diamond cubic Si, Cr–Ge defect pair (Cr_i–Ge_Si), charge +1, spin 5/2, about C2v symmetry, nucleus: Ge with 4 Si at 2.39 to 2.47 Å and 1 Cr at 2.78 Å, part of the defect, 2.78 Å from the atom with the most spin by PBEsol on HSE06 geometries -> Voronoi spin population of the atom 0.063 electrons